With DFT-r2SCAN, we obtain for hexagonal Zr5Pb3(11-20) (space group P63/mcm) a surface energy per unit area of 1.42 J m⁻².
Calculations on ilmenite-type CoMnO3(10-17) with DFT-r2SCAN yield a surface energy per unit area of 1.19 J m⁻².
Calculations on tetragonal CaGeN (space group P4/nmm) with DFT-r2SCAN yield an atomic volume of 15.9 Å^3/atom.
Calculations on Mg2Cu (space group Fddd) with RPBE yield a RPBE ΔE_ads(*H) of -0.191 eV, a RPBE adsorption energy of CO of -0.50 eV and a ΔE(*H) − ΔE(*CO) (GGA-RPBE) of 0.31 eV.
Calculations on B2 RuSi(2 1 1) with DFT-PBEsol yield a surface energy per unit area of 2.25 J m⁻².
Calculations on triclinic Ti4Nb3Mo2 (space group P-1) with DFT-r2SCAN yield a density of 7.22 g cm⁻³, a decomposition energy ΔE_d (compound minus competing phases) of 33 meV/atom, a cohesive energy of 5.51 eV per atom and a Fermi-level density of states of 1.18 per eV per atom.
Calculations on orthorhombic ZrPdAl2 (space group Cmcm) with DFT-r2SCAN yield a total magnetic moment per atom of 0.00 μB/atom.
Calculations on orthorhombic Cd4Se3S (space group Pmn21) with HSE06+D3 yield an E_f of -0.70 eV per atom.
Calculations on monoclinic NiSiO3 (space group C2/c) with DFT-r2SCAN yield an atomic volume of 10.7 Å^3/atom.
Calculations on the (110) surface of ZrPd2Cu (space group I4/mmm) with DFT-r2SCAN yield a surface energy per unit area of 2.00 J m⁻².
Calculations on Na6Cd7S10 (space group Cm) with r²SCAN+rVV10 yield a density of 3.87 g cm⁻³, a decomposition energy ΔE_d (compound minus competing phases) of 17 meV/atom and a cohesive energy of 3.03 eV per atom.
With DFT-r2SCAN, we obtain for tetragonal LiGd4Pd2Sb(0 0 1) (space group I4/mcm) a work function φ of 3.93 eV.
Calculations on Ga4C3 (space group R-3m) with DFT-HSE06 yield a computed E_g (direct) of 2.13 eV, a computed E_g^SOC of 1.09 eV, a density of 6.06 g cm⁻³ and a decomposition energy ΔE_d (compound minus competing phases) of 494 meV/atom.
With DFT-r2SCAN, we obtain for Cu2SiSeS2 (space group Cmc21) an E_f of -0.48 eV per atom.
With DFT-r2SCAN, we obtain for rhombohedral Fe8Al (space group R-3) a modulus of rigidity (G) of 79 GPa and an elastic modulus (E) of 203 GPa.
With DFT-r2SCAN, we obtain for cubic MnRuBe4(1 1 1) (space group F-43m) a r2SCAN-calculated adsorption energy E_ads for CO of -2.277 eV.
Calculations on Cs3MgF5 (space group I4/mcm) with DFT-r2SCAN yield a B_0 of 25 GPa.
Calculations on triclinic Ca12PdV7O32 (space group P1) with DFT-r2SCAN yield a B_0 of 94 GPa.
With DFT-r2SCAN, we obtain for the (111) surface of ScZnGa2 (space group P4/mmm) a work function φ of 4.17 eV.
With rev-vdW-DF2, we obtain for SrSn2Br6 (space group C2/m) an atomic volume of 32.4 Å^3/atom.
With DFT-r2SCAN, we obtain for tetragonal Ni2Pd(1 1 8) (space group I41/amd) a surface energy per unit area of 1.79 J m⁻².
With DFT-r2SCAN, we obtain for orthorhombic Ti3CN2 (space group Immm) a B_0 of 286 GPa.
Calculations on orthorhombic Cd3GaO4 (space group Pmn21) with DFT-HSE06 yield a computed band gap of 0.00 eV.
Calculations on tetragonal Ti3PdAl4(1 0 4) (space group P4/mmm) with the study of adsorption in HSE06+D4 (starting from r²SCAN's structures) yield a H adsorption energy (HSE06+D4) of -1.21 eV, a N adsorption energy (HSE06+D4) of -2.52 eV and a hydrogen adsorption energy minus nitrogen adsorption energy using HSE06 with the D4 dispersion correction of 1.32 eV.